First-principles data

We ran HISS on the (100) surface of Be2 S1 Se4 Zn3 [I-4m2, no. 119] (thickness t = 5.7 Å) and found that its calculated Eg is 2.9 eV. We ran PBEsol+DMFT on the (001) surface of RhCo2 [P4/nmm] (10.4 Å film) and found that its calculated Eg is 0.0 eV. We ran HSE06 on Al1 Pd3 Sc2 [P-3m1, no. 164] and found that its calculated Eg is 0.0 eV. When the (0001) surface of CsMo3S3 [P63/m] (4.4 Å film) is calculated with PBEsol, the calculated Eg is 0.2 eV. When Au1 Cl4 K5 [C2/m, no. 12] is calculated with LDA, the calculated Eg is 3.2 eV. We ran PBEsol on the (010) surface of Co1 Si1 Zr1 [P2_1/m, no. 11] (thickness t = 3.8 Å) and found that its calculated Eg is 0.0 eV. When the (11-20) surface of Al1 Ca1 H1 Si1 [P3m1, no. 156] (thickness t = 8.2 Å) is calculated with HSE12, the calculated Eg is 1.2 eV. When Br3 Li1 Sn1 [R3c, no. 161] is calculated with GW (G0W0@r²SCAN), the calculated Eg is 4.0 eV. We ran HSE06+D3(BJ) on Bi1 Hf4 Ni4 Sb3 [Fmm2, no. 42] and found that its calculated Eg is 0.0 eV. We ran HISS on the (100) surface of sodium iron trifluoride (NaFeF3) [Pnma, no. 62] (thickness t = 8.5 Å) and found that its calculated Eg is 4.5 eV. When C2 Mg1 N4 Zn1 [P2/m, no. 10] is calculated with evGW0@r²SCAN, the calculated Eg is 4.4 eV. We ran LDA on Se2 Te1 [R-3m, no. 166] and found that its calculated Eg is 0.0 eV.